Computed values

Within PBEsol on r2SCAN geometries, F on O's site (2.7 Å into the monoclinic HfO2(001) from the electrode's outer plane; nearest its centre are F at 0.0 Å, Hf at 2.1 Å and Hf at 2.1 Å) in a stack of (001)-oriented monoclinic HfO$_2$ between (001)-oriented Ti$_3$AlC electrodes (remark: atoms' shifts narrowly missed their lab check; one small model of the interface; atoms move off their sites; the stack's own moments are left out) is found to have an initial-state shift in the 4f binding energy of one hafnium atom caused by the defect centered 3.6 Å away of 0.00 eV, an initial-state shift in the 4f binding energy of one hafnium atom caused by the defect centered 3.7 Å away of -0.16 eV, an initial-state shift in the 1s binding energy of one oxygen atom caused by the defect centered 3.7 Å away of 0.05 eV and an initial-state shift in the 2p binding energy of one aluminum atom caused by the defect centered 3.8 Å away of 0.00 eV.
Within PBEsol on r2SCAN geometries, F on O's site (2.0 Å into the amorphous HfO2 from the electrode's outer plane; nearest its centre are F at 0.0 Å, Hf at 2.1 Å and Hf at 2.1 Å) in a stack of metal-insulator-metal stack (amorphous HfO$_2$, TiN(001) electrodes) (remark: atoms' shifts narrowly missed their lab check; one small model of the interface; the stack has a lower, rebuilt form) is found to have a defect-induced initial-state Hf 4f binding-energy shift averaged over 2 atoms 2.1 Å from the defect center of 0.40 eV, an initial-state shift in the 2p binding energy of one titanium atom caused by the defect centered 2.2 Å away of -0.16 eV, an initial-state shift in the 1s binding energy of one oxygen atom caused by the defect centered 2.6 Å away of 0.13 eV, an initial-state shift in the 1s binding energy of one oxygen atom caused by the defect centered 2.7 Å away of 0.12 eV, an initial-state shift in the 1s binding energy of one nitrogen atom caused by the defect centered 2.8 Å away of 0.04 eV and a defect-induced N 1s BE shift without final-state effects (one atom 2.9 Å from the defect center, lower signed value of the 2 site types there) of 0.03 eV.
Within PBEsol on HSE06 geometries, a Ge dangling bond (backed by two Ge and one O) with added F (charge 0; 0.2 Å into the amorphous HfO2 from the interface; nearest its centre are F at 0.9 Å, Ge at 0.9 Å and O at 2.1 Å) in a stack of HfO2 on Ge(001) (remark: atoms' shifts narrowly missed their lab check; one small model of the interface) is found to have an initial-state shift in the 4f binding energy of one hafnium atom caused by the defect centered 3.4 Å away of 0.07 eV, an initial-state shift in the 1s binding energy of one oxygen atom caused by the defect centered 3.5 Å away of -0.05 eV, an initial-state shift in the 4f binding energy of one hafnium atom caused by the defect centered 3.8 Å away of -0.10 eV, a defect-induced initial-state O 1s binding-energy shift averaged over 2 atoms 3.8 Å from the defect center of -0.01 eV, a defect-induced Ge 2p BE shift without final-state effects (one atom 3.8 Å from the defect center, lower signed value of the 2 site types there) of -0.01 eV and a defect-induced Ge 2p XPS binding energy shift in the initial-state approximation for the one atom of the higher-valued of 2 types located 3.8 Å from the center of the defect of 0.05 eV.
Interstitial H (charge -1; 1.8 Å into the amorphous SiO2 from the SiO2/Hf0.5Zr0.5O2 interface nearest the channel's lower face; nearest its centre are H at 0.0 Å, Hf at 1.9 Å and O at 2.6 Å) in a stack of Hf$_{0.5}$Zr$_{0.5}$O$_2$/SiO$_2$ on a (001)-oriented silicon substrate was studied in PBEsol on HSE06 geometries (remark: atoms' shifts narrowly missed their lab check; one small model of the interface), where its initial-state shift in the 4f binding energy of one hafnium atom caused by the defect centered 3.9 Å away equals -0.20 eV and its initial-state shift in the 2p binding energy of one silicon atom caused by the defect centered 3.9 Å away equals -0.25 eV.
An O vacancy with added 2 F (charge 0; 0.8 Å into the amorphous HfO2 from the interface; nearest its centre are F at 0.9 Å, F at 1.3 Å and Hf at 1.8 Å) in a stack of a-HfO$_2$ on a-SiO$_2$ was studied in PBEsol on HSE06 geometries (remark: atoms' shifts narrowly missed their lab check; one small model of the interface; includes a wider rearrangement of the stack), where its initial-state shift in the 4f binding energy of one hafnium atom caused by the defect centered 1.8 Å away equals 0.51 eV, its initial-state shift in the 4f binding energy of one hafnium atom caused by the defect centered 2.5 Å away equals -0.17 eV, its initial-state shift in the 1s binding energy of one oxygen atom caused by the defect centered 2.6 Å away equals -0.26 eV, its defect-induced initial-state O 1s binding-energy shift for one atom 2.9 Å from the defect center (3rd highest value among 3 site types at that distance) equals -0.31 eV, its defect-induced ΔE$_B$(O 1s) (initial state, one atom 2.9 Å from the defect center, 2nd highest of 3 distinct values there) equals 0.02 eV and its defect-induced initial-state O 1s binding-energy shift for one atom 2.9 Å from the defect center (highest value among 3 site types at that distance) equals 0.24 eV.
Y on Hf's site (2.9 Å into the orthorhombic Hf0.5Zr0.5O2 from the electrode's outer plane that the polarization points towards; nearest its centre are Y at 0.0 Å, O at 2.2 Å and O at 2.2 Å) in a stack of orthorhombic Hf0.5Zr0.5O2 between TiN(111) electrodes with 5.6 more O per nm² was studied in PBEsol on r2SCAN geometries (remark: atoms' shifts narrowly missed their lab check; one small model of the interface; the oxide has a head-to-head domain wall), where its initial-state shift in the 4f binding energy of one hafnium atom caused by the defect centered 3.7 Å away equals -0.03 eV.